HSE06 on r2SCAN geometries gives MgZnO2 (Pmc21) with Sn on 12.5% of the Mg sites (2.6×10²¹ cm⁻³) (ordered alloy, periodic array of neutral dopants, at the undoped r2SCAN lattice, no spin-orbit coupling) (remark: not checked against measurements; the host is distorted throughout the cell) a shift on doping of the lowest level into which the valence band edge splits of -0.280 eV, a spectral weight of the lowest level into which the valence band edge splits of 39 %, a shift on doping of the second-lowest level into which the valence band edge splits of 0.114 eV and a spectral weight of the second-lowest level into which the valence band edge splits of 42 %.
r2SCAN on r2SCAN+rVV10 geometries predicts that 2H-MoTe₂ (space group P63/mmc) with C replacing 2.08% of the Te atoms (5.4×10²⁰ cm⁻³) (layered bulk, periodic dopants (q = 0), undoped r2SCAN+rVV10 cell, w/o SOC) (remark: not checked against measurements) has a shift on doping of the lowest level into which the valence band edge splits of -0.089 eV, a spectral weight of the lowest level into which the valence band edge splits of 84 %, a shift on doping of the second-lowest level into which the valence band edge splits of 0.645 eV and a spectral weight of the second-lowest level into which the valence band edge splits of 9 %.
r2SCAN on r2SCAN+rVV10 geometries gives 2H-WS2 (P63/mmc) with Hf on 4.17% of the W sites (7.7×10²⁰ cm⁻³) (bulk layered crystal, periodic array of neutral dopants, at the undoped r2SCAN+rVV10 lattice, no spin-orbit coupling) (remark: not checked against measurements; its carriers just fill a band of the ordered array, and might be free in a random alloy) a shift on doping of the lowest level into which the valence band edge splits of -0.749 eV, a spectral weight of the lowest level into which the valence band edge splits of 10 %, a shift on doping of the second-lowest level into which the valence band edge splits of 0.137 eV and a spectral weight of the second-lowest level into which the valence band edge splits of 89 %.
LAK on r2SCAN geometries predicts that Si₃Ge (space group P-4m2) in which Mg replaces 6.25% of the Ge atoms (7.5×10²⁰ cm⁻³) (ordered alloy, neutral dopants in a periodic supercell, undoped r2SCAN lattice parameters, without SOC) (remark: not checked against measurements; its carriers are neither clearly free nor bound; the valence band edge is ill-defined) has a shift on doping of the lowest level into which the valence band edge splits (minority spin) of -0.466 eV, a spectral weight of the lowest level into which the valence band edge splits (minority spin) of 36 %, a shift on doping of the second-lowest level into which the valence band edge splits (minority spin) of 0.415 eV and a spectral weight of the second-lowest level into which the valence band edge splits (minority spin) of 62 %.
DFT-r2SCAN gives N-site-doped GaN (P63mc, [P]/([P]+[N]) = 2.78%, N_P = 1.2×10²¹ cm⁻³) (neutral dopants on a regular lattice, r2SCAN cell of the dopant-free crystal, SOC off) (remark: not checked against measurements) a shift on doping of the lowest level into which the valence band edge splits of -0.233 eV, a spectral weight of the lowest level into which the valence band edge splits of 44 %, a shift on doping of the second-lowest level into which the valence band edge splits of 0.324 eV and a spectral weight of the second-lowest level into which the valence band edge splits of 52 %.
TASK on r2SCAN geometries predicts that SiGe (F-43m) at a substitutional Zn doping level of 3.7×10²⁰ cm⁻³ (Si-site dopant fraction x = 1.56%) (ordered alloy, neutral dopants in a periodic supercell, undoped r2SCAN lattice parameters, without SOC) (remark: not checked against measurements) has a shift on doping of the lowest level into which the valence band edge splits of -0.412 eV, a spectral weight of the lowest level into which the valence band edge splits of 21 %, a shift on doping of the second-lowest level into which the valence band edge splits of 0.203 eV and a spectral weight of the second-lowest level into which the valence band edge splits of 78 %.
HSE06 on r2SCAN geometries gives GaAs (F-43m) with Hg on 6.25% of the Ga sites (1.4×10²¹ cm⁻³) (periodic array of neutral dopants, at the undoped r2SCAN lattice, no spin-orbit coupling) (remark: not checked against measurements) a shift on doping of the lowest level into which the valence band edge splits of -0.847 eV, a spectral weight of the lowest level into which the valence band edge splits of 8 %, a shift on doping of the second-lowest level into which the valence band edge splits of 0.230 eV and a spectral weight of the second-lowest level into which the valence band edge splits of 89 %.
LAK on r2SCAN geometries predicts that silicon (space group Fd-3m) substitutionally doped with beryllium to 3.9×10²⁰ atoms/cm³ (0.781 atomic percent) (neutral dopants on a regular lattice, r2SCAN cell of the dopant-free crystal, SOC off) (remark: not checked against measurements) has a shift on doping of the lowest level into which the valence band edge splits of -0.375 eV, a spectral weight of the lowest level into which the valence band edge splits of 15 %, a shift on doping of the second-lowest level into which the valence band edge splits of 0.156 eV and a spectral weight of the second-lowest level into which the valence band edge splits of 84 %.